Computed values

Calculations on TlCuInF6 in Imma with r²SCAN yield a splitting between the top valence band and the next same-spin band of 0.10 eV.
With r²SCAN, we obtain for Ta6Nb5Sb in Immm a Ta–Nb nearest-neighbor distance of 2.79 angstrom, a closest Nb–Nb contact distance of 2.84 angstrom and a Nb–Sb nearest-neighbor distance of 2.90 angstrom.
With r2SCAN+U, we obtain for Ba3PuTi2O9 in P-3m1 an electron occupation of the 5p subshell per barium atom of 5.9, a normalized first moment of the occupied Ba 5p projected density of states about the VBM of -11.27 eV, an electron occupation of the 6d subshell per plutonium atom of 1.6, a normalized first moment of the occupied Pu 6d projected density of states about the VBM of -3.64 eV, an electron occupation of the 5f subshell per plutonium atom of 4.8 and a normalized first moment of the occupied Pu 5f projected density of states about the VBM of -1.24 eV.
With r²SCAN, we obtain for SrIn2Sn3 in C2/c a CIE 1976 lightness of 89, a redness (a*) of 0.00, a CIELAB yellow-blue coordinate b* of 0.00 and a chroma in the CIE L*a*b* colour space of 0.00.
With r²SCAN, we obtain for Ca2LaSiN in P4/mmm a Vzz at the Ca nucleus of -8.57 ×10²¹ V/m², an EFG asymmetry parameter η at the Ca site of 0.01, an absolute value of the nuclear quadrupole coupling constant of calcium of 8.45 MHz, a highest Ca NQR frequency of 1.81 MHz, a Vzz at the La nucleus of -27.8 ×10²¹ V/m² and an EFG asymmetry parameter η at the La site of 0.00.
With r²SCAN, we obtain for Pd8Ga2Se in C2/m a partial DOS of Pd 4d states at EF per eV and Pd atom of 0.30, a partial DOS of Ga 4s states at EF per eV and Ga atom of 0.060, a partial DOS of Ga 4p states at EF per eV and Ga atom of 0.35 and a partial DOS of Se 4p states at EF per eV and Se atom of 0.47.
With r2SCAN+U, we obtain for Ag3Cd2PuO6 in C2/m an electron occupation of the 5f subshell per plutonium atom of 4.7, a normalized first moment of the occupied Pu 5f projected density of states about the VBM of -2.21 eV, an electron occupation of the 2p subshell per oxygen atom of 5.0 and a normalized first moment of the occupied O 2p projected density of states about the VBM of -3.02 eV.
With r²SCAN, we obtain for Sc4NiGe8 in Pmm2 a reflectance at 450 nm of 53 %, a reflectance at 550 nm of 53 %, a reflectance at 633 nm of 55 % and a reflectance at 650 nm of 56 %.